* zincblende gallium(III) arsenide, N_As–V_Ga pair, charge -2, spin 1/2, about C1 symmetry, nucleus: As with 4 Ga at 2.45 to 2.50 Å, 7.71 Å from the atom with the most spin: PBEsol on HSE06 geometries (remark: the isotropic part lacks core polarization; in a test radical the isotropic part was over 25% off the all-electron value) Fermi contact hyperfine constant of ⁷⁵As 15.7 MHz, ⁷⁵As anisotropic hyperfine constant b (A∥ = a + 2b) 13.4 MHz